First-principles data

| Compound | System | Functional | Density of states within about 0.2 eV of the Fermi level [states/eV per atom] |
|---|---|---|---|
| B2 MgY(110) | film 8.1 angstroms in thickness | PBE | 1.267 |